1. amorphous SiO2 surface with OSiMe3 and OH coverages of 2.1 and 2.1 nm⁻², respectively, etch step (*O)3Si(OH) + HF(g) + NH3(g) → (*O)2SiF(OH) + *OH + NH3(g) (HF breaking the Si-O back bond, with NH3 as the proton's relay), scission of the 1.61 Å bond at the Si with starting Si-O bonds of 1.60, 1.61, 1.62 and 1.65 Å, in-plane cell area 1.45 nm²: HSE06-D3(BJ)//r²SCAN+rVV10 with a ωB97M-V cluster correction (remark: r2SCAN+rVV10 missed its lab check on barriers; a better way to the gas may need less; a lower path may exist; a proton is already shared or passed in the adsorbed state; one patch of a glass that a learned potential made; one site of one small amorphous model) maximum energy increase from any state to any later state along the reaction path, counting desorption 2.09 eV